Computed values

| Formula | System | Method | Remark | Result |
|---|---|---|---|---|
| aqueous reaction H2O + H14OSi9 (SMILES O[Si]12[SiH2][SiH]3[SiH2][SiH]([SiH2][SiH]1[SiH2]3)[SiH2]2) → H16O2Si9 (SMILES O[Si]1(O)[SiH2][SiH]2[SiH2][SiH2][SiH2][SiH]([SiH2]2)[SiH2]1) | 1 molar in pure water, molecules treated as undissociated, explicit solvent omitted | LC-ωPBE-D3(BJ)/SMD//B3LYP-D4 | checked against only a few measurements | Δ$_r$G(25 °C) -63.1 kJ/mol |
| formation of Ti(OH)$_3$(OS(O)$_2$(OH)) and Ti(OH)$_4$ from Ti(OH)$_3$(OTi(OH)$_3$) and H$_2$SO$_4$ in water | 1 molar in pure water, molecules treated as undissociated, explicit solvent omitted | PBE0-D3(BJ)/SMD//B3LYP-D4 | checked against only a few measurements | Δ$_r$G(25 °C) -8.4 kJ/mol |
| aqueous-phase reaction between H$_2$O$_2$ and GeH$_2$(OH)(GeH$_3$) forming H$_2$O and GeH$_2$(OH)(OGeH$_3$) | 1 molar in pure water, molecules treated as undissociated, explicit solvent omitted | DLPNO-CCSD(T)/CBS//B3LYP-D4 plus ωB97M-V/SMD solvation | checked against only a few measurements | Δ$_r$G(25 °C) -378.1 kJ/mol |
| formation of SiF$_3$(OP(O)(OH)$_2$) and B(OH)$_3$ from SiF$_3$(OB(OH)$_2$) and H$_3$PO$_4$ in water | 1 molar in pure water, molecules treated as undissociated, explicit solvent omitted | r2SCAN-D4/SMD//B3LYP-D4 | checked against only a few measurements | Δ$_r$G(25 °C) 9.8 kJ/mol |
| the aqueous reaction H2O2 + Ge(OH)(GeH3)(SiH3)2 → H2O + Ge(OH)(GeH3)(SiH3)(OSiH3) | undissociated molecules at 1 mol/L in pure water, no explicit solvent | r2SCAN-D4/SMD//B3LYP-D4 | checked against only a few measurements | Δ$_r$G(25 °C) -433.5 kJ/mol |
| aqueous-phase reaction between H$_2$O$_2$ and SiH(OH)(GeH$_3$)(SiH$_3$) forming H$_2$O and Si(OH)$_2$(GeH$_3$)(SiH$_3$) | 1 molar in pure water, molecules treated as undissociated, explicit solvent omitted | r2SCAN-D4/SMD//B3LYP-D4 | checked against only a few measurements | Δ$_r$G(25 °C) -427.9 kJ/mol |
| aqueous-phase reaction between CH$_3$C(O)OOH and GeHF(SiH$_3$)$_2$ forming CH$_3$COOH and GeF(OH)(SiH$_3$)$_2$ | 1 molar in pure water, molecules treated as undissociated, explicit solvent omitted | PBE0-D3(BJ)/SMD//B3LYP-D4 | checked against only a few measurements | Δ$_r$G(25 °C) -367.9 kJ/mol |
| the aqueous reaction H4O6Si4 (SMILES O1[SiH]2O[SiH]3O[SiH]1O[SiH](O2)O3) + H3PO4 → H7O10PSi4 (SMILES O=P(O)(O)O[SiH]1O[SiH]2O[SiH](O)O[SiH](O2)O1) | undissociated molecules at 1 mol/L in pure water, no explicit solvent | PBE0-D3(BJ)/SMD//B3LYP-D4 | checked against only a few measurements | Δ$_r$G(25 °C) -58.3 kJ/mol |
| reaction HCl + Zn(OH)(OSn(OH)$_3$)(H$_2$O)$_2$ → Sn(OH)$_4$ + ZnCl(OH)(H$_2$O)$_2$ in water | 1 molar in pure water, molecules treated as undissociated, explicit solvent omitted | ωB97M-V/SMD//B3LYP-D4 | checked against only a few measurements | Δ$_r$G(25 °C) -107.8 kJ/mol; reaction energy (electronic, no ZPE or thermal corrections) -81.9 kJ/mol |
| the aqueous reaction H3PO4 + Hf(NH2)3(NHHf(NH2)3) → Hf(NH2)4 + P(O)(OH)2(OHf(NH2)3) | undissociated molecules at 1 mol/L in pure water, no explicit solvent | DLPNO-CCSD(T)/CBS//B3LYP-D4 plus ωB97M-V/SMD solvation | checked against only a few measurements | Δ$_r$G(25 °C) -140.3 kJ/mol |
| aqueous-phase reaction between HF and SiF$_3$(SnH$_3$) forming SiF$_4$ and SnH$_4$ | 1 molar in pure water, molecules treated as undissociated, explicit solvent omitted | r2SCAN-D4/SMD//B3LYP-D4 | checked against only a few measurements; the continuum hydrates HF too weakly | Δ$_r$G(25 °C) -113.9 kJ/mol |
| aqueous reaction HF + [Si(OH)3(OIn(OH)3)]⁻ → Si(OH)4 + [InF(OH)3]⁻ | 1 molar in pure water, molecules treated as undissociated, explicit solvent omitted | LC-ωPBE-D3(BJ)/SMD//B3LYP-D4 | checked against only a few measurements; the continuum hydrates HF too weakly; continuum solvation is poor at so high a charge | Δ$_r$G(25 °C) -30.5 kJ/mol |
| process H$_2$O$_2$ + Sn(OH)$_3$(OGa(OH)$_2$(H$_2$O)) → Sn(OH)$_3$(OOH) + Ga(OH)$_3$(H$_2$O) in the aqueous phase | 1 molar in pure water, molecules treated as undissociated, explicit solvent omitted | ωB97M-V/SMD//B3LYP-D4 | checked against only a few measurements | Δ$_r$G(25 °C) 18.3 kJ/mol; reaction energy (electronic, no ZPE or thermal corrections) 40.0 kJ/mol |
| aqueous-phase reaction between HBr and GaCl$_2$(NH$_2$)(H$_2$O) forming NH$_3$ and GaBrCl$_2$(H$_2$O) | 1 molar in pure water, molecules treated as undissociated, explicit solvent omitted | r2SCAN-D4/SMD//B3LYP-D4 | checked against only a few measurements | Δ$_r$G(25 °C) -11.5 kJ/mol |
| aqueous reaction H3PO4 + Ti(NH2)3(NHTi(NH2)3) → Ti(NH2)4 + Ti(NH2)3(OP(O)(OH)2) | 1 molar in pure water, molecules treated as undissociated, explicit solvent omitted | ωB97M-V/C-PCM//B3LYP-D4 | checked against only a few measurements | Δ$_r$G(25 °C) -98.9 kJ/mol |
| the aqueous reaction SiF2(OH)(CH3) + H2O → CH4 + SiF2(OH)2 | undissociated molecules at 1 mol/L in pure water, no explicit solvent | LC-ωPBE-D3(BJ)/SMD//B3LYP-D4 | checked against only a few measurements | Δ$_r$G(25 °C) -83.0 kJ/mol |